InMnF3 [C2/m], (100) surface, 16.2 Å film; r2SCAN (remark: not the ground state); γ_surf 0.2 J/m2
MgIr2O6 [P42/mnm], V_Mg^{0}, 36-atom cell; HSEsol; density of electronic states g(E) within roughly 0.4 eV on either side of the Fermi level 0.286 states/eV per atom
LaY5Sb6 [C2/m], (010) surface, 19.6 Å film; PET-MAD-S 1.6 (machine-learned potential); γ_surf 1.1 J/m2
Ir2O2F3 [C2/c], (001) surface, 13.6 Å film; SevenNet-0 (machine-learned potential); γ_surf 0.9 J/m2
In3Ga2P5 [C2], neutral In vacancy (site 2 of 2), 30-atom cell; r²SCAN+D3(BJ)-ATM (remark: doubtful: the moment doesn't fit the electron count, so bands are partly filled on this k-mesh); net spin magnetization integrated over the cell 2.779 Bohr magnetons; largest atomic spin magnetic moment 0.410 Bohr magnetons
In3Ga3N5As [Cm]; WC; density of electronic states g(E) within roughly 0.4 eV on either side of the Fermi level 0.080 states/eV per atom
IrRh4 [R-3m], Co_Rh (next to 3 Ir and 9 Rh), 1 in 28; r²SCAN+rVV10 (remark: doubtful: it includes the strain energy of another functional's geometry); substitutional energy 0.2 eV
ordered MoS0.6Se1.4 [Cm], Se_i^{0}, 45-atom cell; r²SCAN+D3(BJ); maximum displacement of a host atom from its unrelaxed position 1.468 Å
CaScBi2 [R-3m], (10-10) surface, 12.2 Å film; SevenNet-l3i5 (machine-learned potential); γ_surf 0.7 J/m2
Pd3ZnIn2 [P4/mmm], (101) surface, 12.0 Å film; WC; work function φ 4.4 eV
Zr2Si [P31m], Sn_Si (site 1 of 2), 1 in 9; HSE06; density of electronic states g(E) within roughly 0.4 eV on either side of the Fermi level 0.515 states/eV per atom
IrRh7 [Fm-3m], Ni_Ir, 1 in 4; LDA (remark: doubtful: it includes the strain energy of another functional's geometry); substitutional energy 0.1 eV
Fe2GaSi [P4/mmm], Co_Fe, 1 in 16; MACE-MPA-0 (machine-learned potential); substitutional energy -0.4 eV
Nb5Te4 [I4/m], (110) surface, 7.3 Å film; HSE06; density of electronic states g(E) within roughly 0.2 eV on either side of the Fermi level 0.392 states/eV per atom
γ-TiAl, Ga_Al, 1 in 16; r2SCAN; density of electronic states g(E) within roughly 0.4 eV on either side of the Fermi level 0.798 states/eV per atom
Ta4W2Mo3 [P-3m1]; MS1; density of electronic states g(E) within roughly 0.4 eV on either side of the Fermi level 0.612 states/eV per atom